At the r²SCAN+SOC level, TiMoInC [P-6m2] shows a formation enthalpy of -0.50 eV atom⁻¹.